DFT results

compound & space group & case & theory & remark & result \\
\hline
tetragonal cerium fluorosulfide (CeSF) & P4/nmm, no. 129 & (100) surface plane, 13.6 Å thin film & GGA-PBEsol & - & work function 3.8 eV \\
tetragonal CaRh₂Ge₂ & P4/nmm, no. 129 & neutral Ca monovacancy (V_Ca), 30-atom cell, chemical potentials of the pure elements & SG4 & doubtful: it includes the strain energy of another functional's geometry & formation energy 3.6 eV \\
tetragonal MoIr₂ & I4₁/amd, no. 141 & (001) surface plane, 17.3 Å thin film & vdW-DF-cx & doubtful: it includes the strain energy of another functional's geometry & surface energy 4.0 J/m2 \\
orthorhombic Au₂In₂Bi & Cmc2₁, no. 36 & (100) surface plane, 6.4 Å thin film & r²SCAN & - & work function 4.2 eV \\